Crystal; Space group; Theory; Result
trigonal GaIn5P4As2; P3m1, trigonal; GGA-PBEsol; "Hill-averaged shear modulus GH 31.33 GPa; Hill Young's modulus EH 80.79 GPa; elastic stiffness constant C11 110.6 GPa; elastic stiffness constant C12 42.83 GPa; elastic stiffness constant C13 36.45 GPa; elastic stiffness constant C33 123.5 GPa"
CuGeAsSe; R3m; vdW-DF3-opt2; "electronic DOS in a window of about ±0.2 eV centered on the Fermi energy 0.180 states/eV per atom; average vF 4.295 10⁵ m/s"